Simulation summary

When Ta₅VC₆ (#12) is calculated with PET-OMat-S (machine-learned potential), the VRH shear modulus G is 169.9 GPa, the Young's modulus (Voigt–Reuss–Hill average) is 430.5 GPa, the ν (Hill average) is 0.267, the isotropic aggregate V_P is 6.410 km s⁻¹, the v_t (polycrystal) is 3.616 km s⁻¹ and the Debye characteristic temperature from elastic data is 539.4 K. When WRu₃O₈ (#47) ((001)-plane biaxial strain: -0.5%) is calculated with r2SCAN meta-GGA, the density of states within about 0.4 eV of the Fermi energy is 0.664 states/eV per atom, the energy relative to the unstrained structure is 1.248 meV per atom and the average in-plane stress (σ_xx + σ_yy)/2 (tensile > 0) is -3.349 GPa. We ran rVV10 on ScNbZr2F6 (Amm2) (remark: doubtful: the cell's symmetry or starting geometry may have kept it from a lower structure) and found that its longest Zr bond length in the first coordination shell is 2.402 Å. We ran DFT-LDA on Sn2S3Se (P3m1) and found that its theoretical bandgap energy is 0.47 eV.